Computed values

formula; symmetry; case; method; remark; substitution energy [eV]
Sb4O5Cl2; P21/c; F substituting for Cl, 1 in 8; LDA; doubtful: it includes the strain energy of another functional's geometry; -1.62